Q: What does rVV10 give for TiMo3S2Se6 (P3m1) (-1.5% biaxial strain in the (0001) plane) (remark: without LO-TO splitting)?
A: The maximum zone-center phonon frequency (no LO-TO splitting) is 408 1/cm.

Task: estimate the PET-OMat-S (machine-learned potential) result for tetragonal BaMnCoP2 (#119).
Answer: volume 18.4 Å^3/atom

Task: estimate the r2SCAN meta-GGA result for trigonal LuZrSbO6 (#149) (remark: doubtful).
Answer: hole effective mass (harmonic mean over directions) 2.253 m₀

Task: estimate the SevenNet-0 (machine-learned potential) result for tetragonal Ti4NbCo5 (#123) (remark: without LO-TO splitting).
Answer: maximum zone-center phonon frequency (no LO-TO splitting) 207 1/cm

Q: What does MS-B86bl give for Ta2Si3C5 (P3m1) (-2.25% uniaxial strain along [0001])?
A: The theoretical energy gap is 0.00 eV.

Q: What does r2SCAN+SOC give for monoclinic NbGa (#11)?
A: The volume is 16.5 Å^3/atom.

Q: What does GLLB-SC give for trigonal Mg2HgZn3Te6 (#156)?
A: The theoretical minimum direct band gap is 1.164 eV.

Task: estimate the MACE-MPA-0 (machine-learned potential) result for rhombohedral HfTa3Ti6Ir2 (#160).
Answer: bulk elastic modulus 146 GPa

Task: estimate the HSE06 hybrid DFT result for delta′-NbN (P63/mmc) (+0.5% biaxial strain in the (11-20) plane) (remark: without LO-TO splitting).
Answer: maximum zone-center phonon frequency (no LO-TO splitting) 685 1/cm

Q: What does r2SCAN meta-GGA give for CsCuSi2 (P42/mmc)?
A: The theoretical energy gap is 0.74 eV.

Q: What does GGA-PBEsol give for monoclinic ordered Cu2Sn0.5Si0.5S3 (#8) (remark: doubtful: the gap is so narrow that the bands may be inverted)?
A: The average electron effective mass is 0.12 m₀.

Q: What does GGA-PBEsol give for tetragonal CoSn2 (#140) (uniaxial strain ε = +2.4% along [100])?
A: The theoretical energy gap is 0.00 eV.